{"compound": "CoIrSe6", "space_group": "P-1", "method": "HSE06 hybrid DFT", "calculated direct gap E_g^dir [eV]": 0.39, "calculated band-gap energy (incl. SOC) [eV]": 0.20, "calculated min. direct gap (incl. SOC) [eV]": 0.39}